Computed values

crystal; symmetry; system; theory; result
HfPbGeSiO8; P-1; -; DFT-PBE; CBM effective mass 0.32 m_0
In₂AlSb₃ (112̄0) surface; P3m1; d_slab = 4.5 Å; HSE06@PBE; ionization potential 5.18 eV